Computed values

decomposition of surface-bound SiCl4 to surface-bound SiCl3 and chlorine adatom on Mo(111); RPBE//rev-vdW-DF2 (remark: it probably has a faster way to split; no saddle, as the path falls straight to the products; a reactant or product has no intact minimum; further bonds break past the saddle); maximum energy along the proposed reaction path, relative to the gas-phase reactant: -1.43 eV
splitting of surface-bound Zn(C2H5)(acac) into Zn(C2H5)* and acac* at Ni(111), acac: acetylacetonate; RPBE//rev-vdW-DF2 (remark: no saddle was found on the path); maximum energy along the proposed reaction path, relative to the gas-phase reactant: 0.51 eV
reaction I2* → 2 I* on Ru/Si-terminated CsCl-type RuSi(110); optB88-vdW//rev-vdW-DF2 (remark: the same calculation in rev-vdW-DF2 missed its lab check; no saddle, as the path falls straight to the products; a reactant or product has no intact minimum); maximum energy along the proposed reaction path, relative to the gas-phase reactant: -2.07 eV
reaction Zn(Me-amd)(C2H5)* → Zn(Me-amd)* + C2H5* on Ru(0001), Me-amd: N,N'-dimethylacetamidinate; optB88-vdW//rev-vdW-DF2 (remark: the same calculation in rev-vdW-DF2 missed its lab check; no saddle, as the path falls straight to the products; a reactant or product has no intact minimum); maximum energy along the proposed reaction path, relative to the gas-phase reactant: -2.86 eV
reaction RuO4* → RuO3* + O* on Al-terminated RuAl(100) precovered with 2.8 CH3CH(CH2)CH3 per nm², 1.07 nm² cell; rev-vdW-DF2 (remark: this method missed its lab check on clean surfaces' barriers; the barrier may be too high, as the path starts above the reactants' lowest state; no saddle, and the path may rise further); maximum energy along the proposed reaction path, relative to the gas-phase reactant: -6.71 eV
surface reaction SiCl2I2(a) → SiClI2(a) + Cl(a) on the Si termination of TiSi(210) (unit cell axes b < c < a); RPBE//rev-vdW-DF2 (remark: it probably has a faster way to split; no saddle was found on the path); maximum energy along the proposed reaction path, relative to the gas-phase reactant: -0.37 eV
decomposition of surface-bound SiH(CH3)3 to surface-bound Si(CH3)3 and hydrogen adatom on W(110); rev-vdW-DF2 (remark: this method missed its lab check; it probably has a faster way to split; no saddle was found on the path; a reactant or product has no intact minimum); maximum energy along the proposed reaction path, relative to the gas-phase reactant: -0.92 eV
the reaction IrH(CO)4* → IrH(CO)3* + CO* on Ir(111); r²SCAN+rVV10//rev-vdW-DF2 (remark: the same calculation in rev-vdW-DF2 missed its lab check; it probably has a faster way to split; no saddle, as the path falls straight to the products; a reactant or product has no intact minimum); maximum energy along the proposed reaction path, relative to the gas-phase reactant: -3.87 eV